Simulation summary

With r²SCAN, we obtain for the (100) surface of Hf5BN4 (I4/m) a γ_surf of 2.18 J m-2.